DFT results

compound & case & method & remark & E$_{a}$(vacancy hop) − E$_{a}$(Ni self-hop), from barrier difference minus vacancy binding [eV] \\
\hline
Si substituted at the Ni position in non-crystalline Ni$_{50}$Ta$_{50}$ & average over sites & r²SCAN & this method missed its lab check; a learned potential made the glass; only 2 sites gave a value; sites were chosen for an easy hop of the host's atom & 0.01 \\
In substituted at the Ni position in non-crystalline Ni$_{50}$Ta$_{50}$ & average over sites & PBEsol on r2SCAN geometries & the same calculation in r2SCAN missed its lab check; a learned potential made the glass; some hops end in hardly any well; only 1 site gave a value; sites were chosen for an easy hop of the host's atom & 0.59 \\
Sb on Ni's site in amorphous Ni50Zr50 & mean over sites & PBEsol on r2SCAN geometries & the same calculation in r2SCAN missed its lab check; a learned potential made the glass; only 1 site gave a value; sites were chosen for an easy hop of the host's atom & 0.20 \\
In substituted at the Ni position in non-crystalline Ni$_{60}$Nb$_{40}$ & average over sites & PBEsol on r2SCAN geometries & the same calculation in r2SCAN missed its lab check; a learned potential made the glass; only 1 site gave a value; sites were chosen for an easy hop of the host's atom & -0.36 \\